Simulation summary

| Formula | Space group | System | lab value | Theory | Calculated band gap [eV] |
|---|---|---|---|---|---|
| MoTiAu₂O₆ | P4/mmm, No. 123 | - | - | AM05 | 0.0 |
| monoclinic Hf<sub>2</sub>N<sub>2</sub>O | P2/c, No. 13 | - | - | DFT-LDA | 2.0 |
| Ga4Al2P3Sb3 | Pmm2 | - | - | PBE+D3(BJ) | 0.3 |
| rhombohedral silver chromium disulfide (AgCrS<sub>2</sub>) | R3m, No. 160 | -2% isotropic strain within the (0001) plane | - | DFT (PBEsol) | 0.3 |
| orthorhombic dicalcium silicide | - | shear strain of +5.4% between the [100] and [010] directions | unstrained Ca2Si (Pnma): band gap 0.9 eV (298 K, from conductivity slope or optical absorption edge, not stated which) | HSE06@PBE | 0.7 |
| K4PtNiH4 | P4/mmm | - | - | B3LYP | 1.2 |
| cubic perovskite potassium metatantalate | - | -1% isotropic strain within the (001) plane | KTaO3 (Pm-3m): band gap 3.5 eV (n-type) | PBE0 | 4.2 |
| Ta3VO10 | Pm | at 2.5 GPa | - | DFT (PBEsol) | 1.4 |
| hexagonal Lu<sub>2</sub>InGaSe<sub>6</sub> | P-6m2, No. 187 | at 6 gigapascals | - | DFT (PBEsol) | 0.0 |
| rhombohedral indium(II) sulfide (InS) | R3m, No. 160 | - | InS (orthorhombic, Pnnm): band gap 2.07 eV (4.2 K) | HSE06@PBE | 1.4 |
| monoclinic Ga<sub>4</sub>TeSe<sub>3</sub> | P2/m, No. 10 | +1.5% isotropic strain within the (001) plane | - | r²SCAN+D3(BJ) | 0.8 |
| CuCl2 | Fm-3m | - | - | r²SCAN+D3(BJ) | 0.0 |